Task: estimate the r²SCAN0 result for tetragonal CsLiO4W (I-4, no. 82).
Answer: formation energy -2.38 eV per atom

Q: What does r²SCAN+rVV10 give for monoclinic AgC4Cl2Cs (Pm, no. 6)?
A: The bulk modulus is 58 GPa.

Q: What does DFT (r2SCAN) give for cubic Cs2H6RhTl (Fm-3m, no. 225)?
A: The volume is 16.8 Å³ per atom.

Q: What does PBEsol+DMFT at 600 K, paramagnetic give for monoclinic F4MnNa (C2/c, no. 15) (double counting: following, kelvin: 600)?
A: The paramagnet's gap by DMFT is 4.0 eV, the paramagnet's largest lasting local moment along one axis by DMFT is 3.9 μB and the largest instantaneous local moment along one axis by DMFT is 3.98 μB.

Task: estimate the DFT (r2SCAN) result for cubic Co3Mn (Fm-3m, no. 225).
Answer: shear modulus 101 GPa and Young's modulus 256 GPa

Q: What does DFT (r2SCAN) give for trigonal BeLa2O10Si3 (P3_2, no. 145)?
A: The electronic permittivity by r2SCAN is 3.21.

Task: estimate the diffusion Monte Carlo on cohesion (with LDA's fixed nodes) result for LiScTe2 (P-3m1).
Answer: cohesive energy by diffusion Monte Carlo 3.91 eV per atom

Q: What does hybrid DFT (HSE06) give for B2CaO4(II)?
A: The calculated band gap is 7.87 eV.

Task: estimate the DFT (r2SCAN) result for tetragonal Al2Co3FeTa2 (P-4m2, no. 115).
Answer: density 10.44 g/cm³, energy above competing phases 27 meV/atom, cohesive energy 5.66 eV/atom and states at Fermi level 0.36 per eV per atom

Task: estimate the derived from the filling of voids (a learned potential's choice of filling) result for Pr2BeSb4 (P-4m2).
Answer: capacity on filling it with Li 34 mAh/g

Task: estimate the PBE0 result for Rb2NaInF6 (Fm-3m).
Answer: calculated band gap 8.47 eV

Task: estimate the DFT (PBE) result for CrBO3 (Pnma).
Answer: largest atomic moment 2.36 μB, magnetisation 0.00 T and lead of parallel spins over the best other order -8 meV per magnetic atom

Task: estimate the DFT (PBE) result for orthorhombic CuRbS3Zr (Cmcm, no. 63).
Answer: volume 23.2 Å³ per atom

Q: What does DFT (r2SCAN) give for BaZn2Sb2 (Pnma) (no spin)?
A: The density is 6.09 g/cm³ and the cohesive energy is 2.69 eV/atom.

Task: estimate the DFT (PBE) result for Mg2ZnF6 (P42/mnm).
Answer: calculated band gap 5.34 eV

Q: What does DFT (r2SCAN) give for tetragonal AlBe2Pt5Sc2 (P4/mbm, no. 127)?
A: The volume is 14.5 Å³ per atom.

Task: estimate the hybrid DFT (HSE06) result for FrCsTe (P-62m).
Answer: calculated band gap 2.13 eV

Task: estimate the DD-RSH-CAM with spin-orbit coupling result for rhombohedral Ba3GaGeH5 (R3m, no. 160).
Answer: calculated excess of the least direct gap over the band gap by DD-RSH-CAM 0.03 eV

Task: estimate the DFT (r2SCAN) result for tetragonal Co2FeIr4Rh (I4/mmm, no. 139).
Answer: calculated band gap 0.00 eV

Task: estimate the r²SCAN+U result for triclinic CrF3OV (P1, no. 1).
Answer: largest atomic moment 3.02 μB, magnetisation 0.98 T and lead of parallel spins over the best other order 3 meV per magnetic atom

Task: estimate the hybrid DFT (HSE06) result for cotunnite (Cl2Pb).
Answer: calculated least direct gap 5.01 eV
Experimentally, Cl2Pb (Pnma) has a band gap of 4.86 eV (orthorhombic, 5 K, from n=1 and n=2 excitons, assumed hydrogenic, exciton series).

Q: What does DFT (r2SCAN) give for trigonal BiO8Rb3V2 (P-3m1, no. 164)?
A: The density is 4.60 g/cm³, the energy above competing phases is 0 meV/atom and the cohesive energy is 4.92 eV/atom.

Task: estimate the PBEsol against the same structure result for antifluorite Ca2Si (compare: structure).
Answer: energy in PBEsol above the lower structure in its try's report 34 meV per atom

Q: What does r²SCAN+rVV10 give for Ni3TlPbS2 (R-3m) (remark: the magnetic order is undecided)?
A: The net magnetic moment is 0.09 μB per atom.